| Crystal | Space group | System | Method | Remark | Energy relative to the P1 order with 80% unlike pairs [meV/atom] |
|---|---|---|---|---|---|
| Ga4AlAsPSb3 | No. 1 | ordered P1 structure with 60% unlike-atom pairs | HSE | doubtful: it includes the strain energy of another functional's geometry | 1.107 |